Q: What does BEEF-vdW give for ZrAuZn2 [F-43m]?
A: The density of states N(E) averaged over approximately E_F ± 0.4 eV is 0.357 states/eV per atom.